* Zr₂Se₂S [C2/m]: r2SCAN elastic constant C46 18.7 GPa
* Rb2NaCrCl6 [Fm-3m]: r2SCAN+U+rVV10 highest Cl NQR frequency 11.7 MHz
* Ca2AlSi [P21/m]: r2SCAN mean imaginary part of the interband dielectric function from 800 to 2500 nm 9.3
* La4TeS3 [P63/mmc]: r2SCAN+rVV10 plasma frequency 2.63 eV, rms Fermi velocity ⟨v_F²⟩^(1/2) 4.62 ×10⁵ m/s, bulk resistivity × electron mean free path 35.1 ×10⁻¹⁶ Ω m², ωp,min 0.94 eV, maximum Drude plasma frequency 3.15 eV, figure of merit ρλ along the optimal transport axis 25.0 ×10⁻¹⁶ Ω m²